Simulation summary

crystal & system & method & remark & binding energy E$_{b}$ of the hafnium 4f7/2 level with respect to the vacuum level of the surface without adsorbates (calibrated to one measured line) [eV] \\
\hline
fluorinated ($\bar{1}$11) face of monoclinic-phase HfO$_{2}$ carrying 18.3 fluorine atoms per square nanometer & surface Hf atom (bonded to 4 F and 4 O; 2.3 Å below the adsorbate-free surface's top heavy atom) beside intact adsorbed AlMe2Cl, surface coverage 0.76 nm⁻² & r2SCAN ΔSCF on r2SCAN+rVV10 geometries & its lab check passed, but had no case like this; the surface is metastable, as it has a lower form; its calibration, in a metal, may not carry over; a bond of the surface opens; less sure, as electrons probably drifted into a level that the hole pulls down; less sure for a transition metal in a compound & 24.89 \\